Calculated properties

Q: What does r²SCAN+rVV10//rev-vdW-DF2 give for an adlayer of CH3 on Al/Cu-terminated θ-CuAl2(101) (1.41 nm² cell) (remark: not checked against measurements; the surface itself rearranges; at best metastable in rev-vdW-DF2; may be far too high, as forms that rebuild the surface were set aside)?
A: The average adsorption energy per adsorbate at a coverage of 10.7 nm⁻² (negative if bound) is -1.59 eV.

Q: What does RPBE//rev-vdW-DF2 give for an adlayer of NO on Al-terminated NiAl(100) (1.0 nm² cell) (remark: not checked against measurements)?
A: The average adsorption energy per adsorbate at a coverage of 1.0 nm⁻² (negative if bound) is -3.18 eV, the average adsorption energy per adsorbate at a coverage of 3.0 nm⁻² (negative if bound) is -3.00 eV and the average adsorption energy per adsorbate at a coverage of 6.0 nm⁻² (negative if bound) is -2.82 eV.